Computed values

three-step thermal ALD of NbSi2 with NbBr5, Si2Cl6 and H2 pulses, in that order, on Si-terminated NbSi2(10-12), doses: 10 Pa for 2 s then 100 Pa for 10 s then 100 Pa for 10 s, with 5 s purges by a mean-field microkinetic model on r²SCAN+rVV10//rev-vdW-DF2 (worse than guessing on published processes) (remark: this model missed its lab check; some by-products' volatility is assumed; saturation is unsure, as dense layers rebuild the surface; no growth of NbSi2, with solid Nb3Br8 favoured; that may be false, as this functional puts deposition too far uphill; not yet steady) => net Nb growth per cycle at 100 °C -0.0082 atoms/nm², net Si growth per cycle at 100 °C -0.016 atoms/nm²